Calculations on CdZn₃S₄ in P-4m2, tetragonal with GGA-PBEsol yield a formation energy of -0.77 eV/atom. Calculations on CsCl-type RuAl (-2.4% strain applied along the [001] axis) with GGA-PBEsol yield a resistivity times mean free path, ρλ (in the basal plane) of 5.645 10⁻¹⁶ Ω m², a resistivity times mean free path, ρλ (along c) of 5.179 10⁻¹⁶ Ω m², an energy relative to the unstrained cell of 6.040 meV/atom and a uniaxial stress, positive in tension of -6.255 GPa. Calculations on VNi₂Ag in P4/mmm, tetragonal with MACE-MPA-0 (machine-learned potential) yield a lowest optical phonon at the zone centre (negative if imaginary) of 88.65 cm⁻¹. With GGA-PBEsol, we obtain for LaZnPN in R3m, rhombohedral (remark: without LO-TO splitting) a highest zone-center phonon of 493 cm-1. With r²SCAN, we obtain for Cu₃ZnAl₂ in P4/mmm, tetragonal a volume of 12.7 Å³/atom. Calculations on SnPbGe3Si3 in Pm with GFN1-xTB (tight binding) yield a lowest optical phonon at the zone centre (negative if imaginary) of -26.67 cm⁻¹. With DD-PBE0, we obtain for InAl₄Sb₅ in R3m, rhombohedral a calculated band gap of 1.29 eV. Calculations on Ba₄Li₃AgAs₄ in Imm2, orthorhombic with RS-DDH+SOC yield a calculated band gap of 1.21 eV. With HSE, we obtain for AlGa₃N₂As₂ in P3m1, trigonal (at a pressure of 4 GPa) a calculated band gap of 0.00 eV. Calculations on NbPt in Amm2, orthorhombic with SCAN+rVV10 yield a volume of 16.1 Å³/atom. Calculations on Y2PtAu in Amm2 (on the lattice of Y2PtCu) with HSE yield a calculated band gap of 0.00 eV. With r²SCAN, we obtain for MgO in P6₃mc, hexagonal (at the lattice parameters of ZnO) a mean distance to the nearest neighbour of 1.969 Å and a mean distance from the Mg site to its 4 nearest neighbours of 1.972 Å. Calculations on B₅N₄P in I-4, tetragonal (+1.6% strain applied along the [001] axis) with GGA-PBEsol (remark: without LO-TO splitting) yield a highest zone-center phonon of 1041 cm-1. With PET-OMAD-S (machine-learned potential), we obtain for In4AlGaP4Sb2 in P1 a volume of 26.1 Å³/atom. Calculations on SrPt₄O₈ in R-3m, rhombohedral with r2SCAN+rVV10 yield a formation energy of -0.82 eV/atom. Calculations on Bi₂S₂BrI in Pmm2, orthorhombic (at the lattice parameters of Lu₂S₂BrI) with DSH+SOC yield a calculated band gap of 1.36 eV.